Calculated properties

HfSnS4 (Imma) was studied in vdW-DF (remark: doubtful: it includes the strain energy of another functional's geometry), where its E_form equals -1.07 eV per atom. Within r2SCAN, a sheet of ZrSnSe4 (C2/m) (1 layer) (remark: doubtful: it includes the strain energy of another functional's geometry) is found to have an E_form of -0.92 eV per atom. InAlB4N6 (Cm) was studied in PBEsol, where its mean nearest-neighbour (NN) distance of aluminum for a coordination number of 4 equals 1.880 angstrom and its mean nearest-neighbour (NN) distance of boron for a coordination number of 4 equals 1.632 angstrom. Within PBE, Ta substituting for Sc (site 2 of 2) in Sc6CdIn (P-6m2) (1 in 18) (remark: doubtful: it includes the strain energy of another functional's geometry) is found to have a ΔE_sub of 0.97 eV. a (110)-oriented CoNiGeSi surface (Pmm2) (d_slab = 6.7 Å) was studied in r2SCAN (remark: doubtful: the cell's symmetry or starting geometry may have kept it from a lower structure), where its vacuum work function equals 4.77 eV. In experiments on undoped AlN (zincblende, F-43m), the band gap is 5.4 eV (indirect). Within HSE06+D3(BJ)-ATM, P_N in zinc-blende AlN (1 of 27 replaced) is found to have a calculated widest gap in the density of states around E_F of 3.334 eV and a calculated energy separation between the highest filled and lowest empty states of 3.334 eV. Bi3FeNi2S8 (R-3m) was studied in PBE (remark: doubtful), where its density equals 5.788 g cm⁻³, its ⟨d_NN⟩ equals 2.373 angstrom, its a-axis lattice constant equals 7.433 angstrom, its c equals 19.01 angstrom, its mean nearest-neighbour (NN) distance of iron for a coordination number of 4 equals 2.496 angstrom and its mean nearest-neighbour (NN) distance of nickel for a coordination number of 4 equals 2.246 angstrom. WCSe (Pmn2_1) was studied in LDA (remark: doubtful: it includes the strain energy of another functional's geometry), where its E_form equals 0.45 eV per atom. a (100)-oriented LiBeAs surface (P4/nmm) (d_slab = 9.4 Å) was studied in LDA, where its VBM depth below vacuum equals 4.44 eV. Within LAK, a film, in (110) orientation, of ordered K0.5Na0.5H (thickness ≈ 10 Å, indexed as {100} in the underlying cubic cell) is found to have a VBM depth below vacuum of 4.09 eV. Within PBE, Li3InGa (R3m) (remark: without LO-TO splitting) is found to have a highest optical phonon frequency at Γ of 361 cm^-1. Sb_Se (site 4 of 10) in Cd8Zn3HgS2Se10 (P1) (1 of 10 replaced) was studied in PBE, where its calculated energy separation between the highest filled and lowest empty states equals 0.000 eV. a (110)-oriented RuCoGaAl surface (P4mm) (d_slab = 6.3 Å) was studied in PBE, where its DOS within ~0.2 eV of E_F equals 1.117 states/eV per atom. Within PBEsol, a film, in (001) orientation, of Fe4Ni (around 7 Å in thickness) is found to have a net magnetic moment μ of 2.41 μB/atom. Within PBEsol, a neutral Pt-on-Co antisite in L10 CoPt (P4/mmm) (32-atom cell) is found to have a DOS within ~0.4 eV of E_F of 1.119 states/eV per atom, a spin polarization near the Fermi level of -55.52 %, a net magnetic moment of the simulation cell (spin only) of 34.93 Bohr magnetons and a largest on-site spin moment of 1.978 Bohr magnetons. Within PBE, a (001)-oriented CuAuSn surface (I4/mmm) (d_slab = 19.4 Å) is found to have a ⟨d_NN⟩ of 2.744 angstrom, a distance between the top and bottom atomic planes of the slab of 17.14 angstrom and a shortest interatomic distance d_min of 2.685 angstrom. a (100)-oriented MnP-type PtSi surface (d_slab = 5.6 Å) was studied in PBEsol, where its ⟨d_NN⟩ equals 2.368 angstrom, its distance between the top and bottom atomic planes of the slab equals 4.486 angstrom and its shortest interatomic distance d_min equals 2.352 angstrom. Within r2SCAN, a (11-20)-oriented ordered MgS0.5Se0.5 surface (R3m) (d_slab = 10.1 Å) (remark: doubtful: it includes the strain energy of another functional's geometry) is found to have an E_surf of 0.59 J m-2. Pb2GeSi5 (Cmm2) was studied in r2SCAN, where its a-axis lattice constant equals 8.160 angstrom, its b-axis lattice constant equals 8.194 angstrom and its c equals 5.907 angstrom. Within PET-OMat-S (machine-learned potential), Pt2SSeTe2 (P3m1) is found to have an E_form of -0.37 eV per atom. Within PBEsol, a (11-20)-oriented LiAgCl2 surface (R3m) (d_slab = 8.0 Å) is found to have a VBM depth below vacuum of 6.54 eV. Within EAM (force field), a (001)-oriented NiCu surface (C2/m) (d_slab = 12.6 Å) is found to have an E_surf of 2.70 J m-2. Se_Br in AuBr (P4_2/ncm) (+1.2% biaxial strain in the (001) plane, 1/16 doping) was studied in r2SCAN, where its net magnetic moment of the simulation cell (spin only) equals 0.938 Bohr magnetons and its largest on-site spin moment equals 0.375 Bohr magnetons. A 2D sheet of Sb2S3 (R-3m) (3-layer-thick film) was studied in PBE+D3, where its VBM depth below vacuum equals 5.71 eV. Va_Te^{0} (next to 3 Sb) in SnBiSbTe4 (R3m) (periodic cell with 28 atoms) was studied in HSE06, where its calculated widest gap in the density of states around E_F equals 0.309 eV and its calculated energy separation between the highest filled and lowest empty states equals 0.309 eV. A neutral Bi-on-Sb antisite (site 1 of 3) in BiSb3Te6 (Cm) (30-atom cell, from the pure elements) was studied in PBE+D3(BJ), where its formation energy E_f equals -0.25 eV. Within LDA, Ni8GeSi3 (Pm) is found to have an average volume per atom of 10.5 Å³ per atom. Within PBE+D3(BJ), a sheet of MgSn3O4 (Cm) (2 layers) (remark: doubtful) is found to have a vacuum work function of 2.90 eV. Within PET-OMat-S+D3(BJ) (machine-learned potential), Sr2S3 (I41md) is found to have an E_form of -1.79 eV per atom. Within PBEsol, Li4Ge4TaNb3O20 (Pm) (remark: doubtful: it includes the strain energy of another functional's geometry) is found to have an E_form of -2.32 eV per atom. Within PBE, GaBAs2 (Pmn2_1) is found to have a density of 5.188 g cm⁻³, a ⟨d_NN⟩ of 2.180 angstrom, an a-axis lattice constant of 3.705 angstrom, a b-axis lattice constant of 7.548 angstrom, a c of 5.274 angstrom and a mean nearest-neighbour (NN) distance of boron for a coordination number of 4 of 2.150 angstrom. Within PBE, InAlO3 (R32) (remark: doubtful) is found to have a m_h* (harmonic average over directions) of 1.843 mₑ.